DFT results

M-YTaO4 (C2/c), Ge substituting for Ta, 1 in 4; r2SCAN+D3(BJ) (remark: doubtful: it includes the strain energy of another functional's geometry); substitution energy 6.94 eV
CsRb3OBr2 (Immm, no. 71); HSE06; computed band gap 1.43 eV
silver scandium aluminum oxide Ag3ScAl2O6 (C2/m, no. 12); r2SCAN; mean distance from Al to its 6 nearest neighbours 1.927 Å; mean distance from Sc to its 6 nearest neighbours 2.104 Å
LaCN2F (P21/m, no. 11); AM05; formation energy -1.83 eV/atom
Y-Ru-Co compound Y2RuCo (Fm-3m, no. 225); PBEsol; volume 18.4 Å³/atom
Nb-Ta-Mo compound NbTaMo7 (Fmm2, no. 42); SevenNet-l3i5 (machine-learned potential); shear modulus (Hill average) 45.20 GPa; Young's modulus (Hill average) 127.8 GPa; highest zone-centre vibration of the computed cell 218.7 cm⁻¹; energy of mixing from NbMo8 and NbTa8 in the I4/mmm structure -61.07 meV/atom; Poisson's ratio (Hill average) 0.414; longitudinal speed of sound in a polycrystal 5.376 km/s
strontium platinum nickel oxide Sr2PtNiO6 (R-3, no. 148), point defect Pd_Ni, 1/4 substitution; r2SCAN (remark: doubtful); substitution energy 0.90 eV
Mg2ZnS2Se (Cmc21, no. 36), (1 1 0) facet, 6.0 Å slab; SCAN+rVV10; ionization potential 6.56 eV